crystal  system  theory  remark  result
Si at the Σ13 (510)[001] symmetric tilt grain boundary in bcc Mo  one solute atom per 0.76 nm²  r²SCAN  only its sign was checked against measurements  change in ideal work of separation per segregant atom, Rice-Wang thermodynamic model, segregant at its most favourable site on either fracture surface (negative if embrittling) -0.75 eV; change in work of separation per unit area (solute at its most stable site on either fracture surface) -0.16 J m-2
O segregant at the Σ11 (113)[1-10] STGB in fcc Ir  Γ = 1/0.86 atoms/nm²  r²SCAN  only its sign was checked against measurements  change in ideal work of separation per segregant atom, Rice-Wang thermodynamic model, segregant at its most favourable site on either fracture surface (negative if embrittling) -3.75 eV; change in work of separation per unit area (solute at its most stable site on either fracture surface) -0.70 J m-2
Cl segregant at the Σ11 (113)[1-10] STGB in fcc Cu  Γ = 1/0.85 atoms/nm²  RPBE  only its sign in r2SCAN was checked against measurements  change in ideal work of separation per segregant atom, Rice-Wang thermodynamic model, segregant at its most favourable site on either fracture surface (negative if embrittling) -3.35 eV
Cu segregated at the Σ7 (21-30)[0001] symmetric tilt grain boundary in hcp Ru  Γ = 1/0.61 atoms/nm²  r²SCAN  only its sign was checked against measurements; the host has moments that may be an artifact  Δ(2γ_int) per solute atom in the Rice-Wang model, solute in the as-cleaved position (negative = embrittling) -0.68 eV; work of separation with solute minus that without, per area (solute not moved to another surface site after cleavage) -0.18 J m-2
Cl substituting for Al at the Σ5 (310)[001] symmetric tilt grain boundary in L12 Al3Sc  one solute atom per 1.06 nm²  RPBE  not checked against measurements  change in ideal work of separation per segregant atom, Rice-Wang thermodynamic model, segregant at its most favourable site on either fracture surface (negative if embrittling) -2.61 eV
S at the coincidence interface of Mo(001) with TiN(001)  one solute atom per 0.79 nm², matched at 8:9 surface cells, rotated by 45°, TiN strained by -0.7% and -0.7%  RPBE  the same calculation in r2SCAN missed its lab check; an idealized interface, with no sites tried inside the TiN  free-surface minus interface segregation energy per solute atom (Rice-Wang, negative = embrittling), with the solute on the Mo fracture surface -2.77 eV
O at the coincidence interface of Mo(110) with O-terminated α-quartz SiO2(0001)  1 solute per 1.19 nm², 17:6 surface unit cell match, twist angle 4.7°, SiO2 strain -0.9% and -4.3%  r²SCAN  this method missed its lab check; an idealized interface, with no sites tried inside the SiO2; the partner has distorted; the conductor would break within itself first; the fracture surfaces are metastable; the bare oxygen-rich face may have a lower form  free-surface minus interface segregation energy per solute atom (Rice-Wang, negative = embrittling), with the solute on the Mo fracture surface -1.29 eV; segregation-induced change in ideal work of fracture per unit area, solute ending up on the Mo fracture surface -0.17 J m-2
Cl substituting for Si at the Σ3 (112)[1-10] symmetric tilt boundary in fluorite CoSi2  Γ = 1/1.04 atoms/nm²  GGA-PBEsol  not checked against measurements; the fracture surfaces are metastable  Δ(2γ_int) per solute atom in the Rice-Wang model, solute in the as-cleaved position (negative = embrittling) -2.25 eV
Si segregated at the Σ5 (310)[001] symmetric tilt grain boundary in fcc Rh  Γ = 1/0.91 atoms/nm²  r²SCAN  only its sign was checked against measurements  change in ideal work of separation per segregant atom, Rice-Wang thermodynamic model, segregant at its most favourable site on either fracture surface (negative if embrittling) -0.45 eV; change in work of separation per unit area (solute at its most stable site on either fracture surface) -0.08 J m-2
C interstitial at the Σ3 (111)[1-10] symmetric tilt grain boundary in CsCl-type NiAl  Γ = 1/0.57 atoms/nm²  RPBE  not checked against measurements  change in ideal work of separation per segregant atom, Rice-Wang thermodynamic model, segregant at its most favourable site on either fracture surface (negative if embrittling) -0.18 eV